Calculated properties

At the RPBE level, a single Ti adatom on Al(110) (remark: the same calculation in r2SCAN+rVV10 missed its lab check on metal adatoms; the adatom is metastable, as it's lower once it enters or rearranges the surface) shows an adsorption energy from the free atom (negative if bound) of -4.129 eV.